DFT results

With HSE06 on r²SCAN geometries, we obtain for an O atom (bonded to 1 In, 1 Ga and 1 Zn; 2.81 Å from the defect) at an O vacancy holding two H (charge 0; as two H on metals; the missing O was bonded to 1 In, 1 Ga and 1 Zn; nearest metals Ga at 1.7 Å, Zn at 1.8 Å, In at 2.7 Å, Zn at 2.8 Å and In at 3.5 Å) in amorphous InGaZnO4 with a low mass density of 5.24 g cm⁻³ (remark: such values missed their lab check; a learned potential made the glass) a quadrupole coupling C_Q of ¹⁷O of 4.82 MHz.